- Ag₄SiGeS₆ (No. 8): GGA-PBEsol (remark: without LO-TO splitting) highest optical phonon frequency at Γ 549 1/cm
- CsY2TlS4 (P-6m2): MACE-MPA-0 (machine-learned potential) (remark: without LO-TO splitting) highest optical phonon frequency at Γ 305 1/cm
- Li₂Tl₂STe₃ (No. 5): GGA-PBEsol (remark: without LO-TO splitting) highest optical phonon frequency at Γ 392 1/cm
- Cd₄SSeTe₂ (No. 8): Stillinger-Weber (force field) (remark: without LO-TO splitting) highest optical phonon frequency at Γ 340 1/cm
- Cd₂HgSSe₂ (No. 156): MACE-MPA-0 (machine-learned potential) (remark: without LO-TO splitting) highest optical phonon frequency at Γ 236 1/cm
- Hg₂Zn₂STe₃ (No. 6), at 2 gigapascals: r²SCAN (remark: without LO-TO splitting) highest optical phonon frequency at Γ 253 1/cm
- K₂PbHfTe₄ (No. 10), at 1 gigapascals: PET-OMAD-S (machine-learned potential) (remark: without LO-TO splitting) highest optical phonon frequency at Γ 161 1/cm
- L12 Ni3Ge (Pm-3m), +1.6% uniaxial strain along [111], other dimensions held: r²SCAN (remark: without LO-TO splitting) highest optical phonon frequency at Γ 292 1/cm
- CdZn₂S₂Se (No. 160): r²SCAN (remark: without LO-TO splitting) highest optical phonon frequency at Γ 323 1/cm
- InGa₆P₇ (No. 160), +1% (0001) biaxial strain: r²SCAN (remark: without LO-TO splitting) highest optical phonon frequency at Γ 388 1/cm
- BaZnO₂ (No. 63): r²SCAN (remark: without LO-TO splitting) highest optical phonon frequency at Γ 644 1/cm
- Ba₃SnS₄O (No. 160): MACE-MPA-0 (machine-learned potential) (remark: without LO-TO splitting) highest optical phonon frequency at Γ 585 1/cm